Simulation summary

CaScSe₂(101̄0) in R3̄m, 4.5 Å thick / DFT-LDA / WF: 3.31 eV
SrAu2Ag2 in I4/mmm, (100) surface, 6.2 Å film / r2SCAN meta-GGA / WF: 3.50 eV